| Crystal | Space group | System | Theory | Remark | Result |
|---|---|---|---|---|---|
| GaAs (gallium monoarsenide) | F-43m | As_Ga at the Ga core of the vacancy-type Frank partial dislocation, Burgers vector b = 1/3⟨111⟩, dislocation line ∥ ⟨110⟩, stacking fault plane (111), most stable core found, defect spacing along the line 16.0 Å | r2SCAN | not checked against measurements | core-site defect level (0/-2) above bulk E_v 0.54 eV; bulk defect level (+2/+1) above E_v 0.22 eV; bulk defect level (+1/0) above E_v 0.61 eV |
| Si (elemental silicon) | Fd-3m | Pt substituting for Si at an undissociated 60° dislocation, Burgers vector 1/2⟨110⟩, line along ⟨110⟩, glide plane (111), core structure: glide set, with a 5/7 ring and its core atoms paired along the line, one defect per 15.4 Å of line | r2SCAN | not checked against measurements | bulk defect level (+1/0) above E_v 0.25 eV; bulk defect level (0/-1) above E_v 0.66 eV |
| SiC (carborundum) | P6_3mc | Si vacancy at the Si core of the Frank partial of vacancy type, 4H polytype, b = 1/4[0001], ξ along ⟨11-20⟩, faulted (0001) plane, lowest-energy core among those searched, 12.3 Å line length per defect | r2SCAN | not checked against measurements; a neighbour fills the vacancy at the core or in the bulk | core-site defect level (+2/+1) above bulk E_v 0.81 eV; core-site defect level (+1/0) above bulk E_v 1.31 eV; core-site defect level (0/-1) above bulk E_v 1.55 eV; bulk defect level (+2/+1) above E_v 0.93 eV; bulk defect level (+1/-1) above E_v 1.42 eV; bulk defect level (-1/-2) above E_v 2.01 eV |
| GaN (gallium mononitride) | P6_3mc | substitutional Si on the Ga site at a pure-edge threading dislocation (b = a), Burgers vector 1/3⟨11-20⟩, line along [0001], glide plane (1-100), core structure: 8 ring, one defect per 10.4 Å of line | r2SCAN | not checked against measurements | core-site defect level (+1/0) above bulk E_v 1.61 eV; core-site defect level (0/-1) above bulk E_v 1.75 eV |